At the DFT-PBE level, a sheet of Sn2NBr (-0.8% uniaxial strain in its plane, at right angles to a shortest lattice vector) (remark: doubtful) shows a m_e* of 0.25 m_e.
According to PET-OMat-S (machine-learned potential), InSn5 (F222) has a B_0 of 44 GPa.
According to r2SCAN+D3(BJ)-ATM, ordered Ge0.5Si0.5O2 (P-42_1m) has a B_0 of 285 GPa.
According to DFT-r2SCAN, ordered CuIn0.5Al0.5O2 (P-3m1) (remark: without LO-TO splitting) has a highest-frequency Γ mode without LO–TO splitting of 762 cm-1.
At the r2SCAN+D3(BJ) level, As2O2BrI (P4mm) shows a calculated energy gap of 0.6 eV.
According to rev-vdW-DF2, Ge2BiSbS5 (R3m) (+1.6% uniaxial strain along [0001], other dimensions held) has a strain energy of 0.595 meV per atom and a uniaxial stress σ (positive in tension) of 0.580 GPa.
According to PET-OMat-S (machine-learned potential), HfNb4C2N3 (R3m) (+1.6% biaxial strain in the (0001) plane, other dimensions held) has a strain energy of 10.40 meV per atom and a direction-averaged in-plane stress σ_ip (positive for tension) of 8.874 GPa.
At the PET-OMAD-S (machine-learned potential) level, zinc-blende Si0.5Ge0.5 (F-43m) (-1.5% biaxial strain in the (001) plane) shows a frequency of the lowest Γ-point optical mode (negative values denote imaginary frequencies) of 408.9 cm-1.